Calculated properties

Sn2GeSi5 (P3m1) was studied in GGA-PBEsol, where its enthalpy of formation equals 0.13 eV/atom.

Within r²SCAN, ZrSi4GeN8 (I-4) (+0.8% (001) biaxial strain) is found to have a V/N of 10.8 Å³ per atom.